DFT results

[hybrid DFT (HSE06)] ordered GeS₀.₅Te₀.₅ (space group R3m), (11-20) surface, 8.0 Å thick layer: calculated energy gap = 1.17 eV
[hybrid DFT (HSE06)] Y₂CoAg (space group P4/mmm), (110) surface, 7.1 Å thick layer: calculated energy gap = 0.00 eV
[rev-vdW-DF2] AlGa₃Te₂Se₂ (space group P1): calculated energy gap = 0.32 eV
[DFT (PBEsol)] RhAsTe, thin film exposing the (001) face, ≈12-Å-thick layer (remark: doubtful: the gap is so narrow that the bands may be crossed or inverted): calculated energy gap = 0.10 eV
[vdW-DF2] Fe₈Pt (space group I4/mmm), (100) surface, 4.3 Å thick layer: calculated energy gap = 0.00 eV
[hybrid DFT (HSE06)] NaGaO2, (010) film, about 7 Å thick: calculated energy gap = 4.04 eV
[HISS] CoPdNi (space group C2/m), (100) surface, 5.3 Å film: calculated energy gap = 0.00 eV
[r2SCAN+D3(BJ)] HfZr3Se8 (space group R-3m): calculated energy gap = 0.57 eV
[DFT (PBEsol)] Sc₄NS (space group C2/m): calculated energy gap = 0.00 eV
[hybrid DFT (HSE06)] MoNi₂ (space group P6/mmm), (10-10) surface, 10.5 Å thick layer: calculated energy gap = 0.00 eV
[DFT (r2SCAN)] Ta₄IrRhNi₁₆ (space group P-1): calculated energy gap = 0.00 eV
[hybrid DFT (HSE06)] Nb3Au (space group P4/mmm), (110) surface, 9.5 Å film: calculated energy gap = 0.00 eV; vs experimental value: bulk Nb3Au (A15, Pm-3n): band gap 0 eV (a metal, no gap)
[optB88-vdW] Rb₄Mg₄Bi₃As (space group I4mm): calculated energy gap = 0.45 eV
[BEEF-vdW] ZrNiSi (space group I4/mmm): calculated energy gap = 0.00 eV
[SCAN] AlSiP₃ (space group Pnma): calculated energy gap = 0.55 eV
[hybrid DFT (HSE06)] LaY2In3 (space group P4/mmm): calculated energy gap = 0.00 eV